Calculated properties

HSE06-D3//r2SCAN+rVV10 predicts that EtOH adsorbed on fluorinated bixbyite Y2O3(111), with 9.3 F per nm² (adsorbed as the whole molecule, 0.52 per square nanometre) (remark: not checked against measurements; one of several forms of this termination) has an adsorption energy (negative if bound) of -1.03 eV.
PBEsol ΔSCF on r2SCAN+rVV10 geometries predicts that a Si atom (bonded to 2 H and 2 N, and to N of the surface) of intact adsorbed SiH2(NEt2)2 on pristine (0001) facet of β-phase Si₃N₄ (adsorption density 0.67 nm⁻²) (remark: its lab check passed, but had no case like this; the surface is metastable, as it has a lower form; partly dissociated, with a bond stretched by over 18%; at best metastable, as a reacted form is lower) has a core-level Si 2p3/2 binding energy (from the vacuum level of the adsorbate-free surface, calibrated to one measured line) of 106.67 eV and a core-level Si 2p3/2 binding-energy shift (relative to the substrate's own line) of -0.06 eV.
PBEsol ΔSCF on r2SCAN+rVV10 geometries predicts that a Cl atom (bonded to Mo; one of 2 alike) of intact adsorbed MoO2Cl2 on (3OH + H₂O)/AlN(0001) with one adsorbate on each top-layer Al (adsorption density 1.00 nm⁻²) (remark: not checked against measurements; the slab has an unscreened polarization field; the surface is metastable, as it has a lower form; less sure, as electrons probably drifted into a level that the hole pulls down) has a core-level Cl 2p3/2 binding-energy shift (relative to Cl bonded to Mo in gaseous MoO2Cl2) of -2.72 eV.
r²SCAN gives carbon hopping between interstitial positions in theta-Al₂O₃ [#12] (path: the lowest for long-range travel along one line, charge -2) (remark: it may have changed its form; not checked against measurements) a migration barrier at +2% biaxial strain in the (001) plane of 1.561 eV.
HSE06 predicts that the N(O)–Vac(Ga) pair in beta-Ga₂O₃ [#12] (4 O around the Ga site (mean 1.84 Å) and 3 Ga around the O site (mean 1.87 Å), M = 2 μ_B for charge 0, 1 μ_B for charge -1) (remark: one charge is never the lowest (negative U); the host also self-traps holes; such values missed their lab check) has an emission width at 0 K (hole capture at charge -1) of 0.53 eV.
rev-vdW-DF2 gives the surface reaction O₂(ad) → 2 O(ad) on Ru(0001) with coadsorbed CO (9.8 nm⁻²) (supercell area of 1.02 nm²) (remark: not checked against measurements) a reaction energy (each species adsorbed separately) of -3.24 eV.
r²SCAN predicts that Al on Ge's site next to interstitial H in α-quartz GeO2 [P3121] (in its lowest form at each charge) (remark: not checked against measurements) has a lowest principal value of the elastic dipole (positive if it expands the crystal) (charge 0) of -0.8 eV, a middle principal value of the elastic dipole (positive if it expands the crystal) (charge 0) of 1.0 eV and a highest principal value of the elastic dipole (positive if it expands the crystal) (charge 0) of 3.3 eV.
r2SCAN+rVV10 on rev-vdW-DF2 geometries gives an ordered monolayer of the carboxylic acid C11H5F17O2 (R-COOH → RCOO* + H*, R = 1H,1H,2H,2H-perfluorodecyl, H* on a surface anion) on bare tetragonal SrTiO3(001), TiO2-ended (1-molecule cell, 3.3 molecules/nm²) (remark: this kind of calculation missed its lab check; such changes were mostly too negative) a change in work function on coating (the step in the vacuum level, with no band bending) of 0.94 eV.
r2SCAN ΔSCF on r2SCAN+rVV10 geometries gives a C atom (in C2H5; bonded to 3 H and C) of reacted ZnEt2 (split into C2H6OZn (with OH from the slab, on O) and C2H5 (on Ge)) on Ge(100)-2×1 surface saturated with H–Ge–Ge–OH dimers, all oriented the same way within a row (adsorption density 0.78 nm⁻²) (remark: not checked against measurements; other products may be lower) a core-level C 1s binding-energy shift (relative to C bonded to 3 H and C in gaseous ZnEt2) of -1.18 eV, an initial-state part of the C 1s shift (relative to C bonded to 3 H and C in gaseous ZnEt2) of 0.44 eV and a final-state (screening) part of the C 1s shift (relative to C bonded to 3 H and C in gaseous ZnEt2) of -1.62 eV.
DD-PBE0 gives interstitial O in loosely packed, low-density amorphous InGaZnO₄ (5.53 g/cm³) (where, in charge state 0, a peroxide bond joins an O lying 1.96 Å from Zn and 2.13 Å from In to an O lying 2.18, 2.24 and 2.33 Å from three In atoms, EF at the conduction band bottom, referenced to half the energy of O₂) (remark: a learned potential made the glass; not checked against measurements, and a related check on crystals missed; a single hole may be bound too weakly; one site in one model; includes a lasting rearrangement of the glass) a formation energy (charge -1) of -0.43 eV.
r²SCAN predicts that diffusion of the pair of substitutional Ta and a vacancy on Al sites along the Σ5 (310)[001] symmetric tilt grain boundary in L12 Al3Sc (remark: not checked against measurements) has a segregation energy from the same defect in bulk Al3Sc (negative if bound) of -2.54 eV.
LAK on r2SCAN geometries predicts that an O atom (bonded to 2 In, 1 Ga and 1 Zn; 2.71 Å from the defect) at an O vacancy with one H 3.4 Å away (charge -1; as H on metal; the missing O was bonded to 1 Ga and 3 Zn; the metals nearest to the vacant site are Zn at 1.5 Å, Ga at 1.6 Å, Zn at 2.8 Å, Zn at 3.3 Å and Zn at 3.4 Å) in amorphous mixed oxide of indium, gallium and zinc in the atomic proportions 1:1:2 (remark: such values missed their lab check; a learned potential made the glass; metals trap two of the electrons, and in HSE06 such forms are almost never as stable as charge +1; the sign means little, as η is near 1) has a quadrupole coupling C_Q of ¹⁷O of -2.81 MHz.